[DFT (LDA)] Ga2Te3 (Cc): calculated minimum direct band gap = 0.513 eV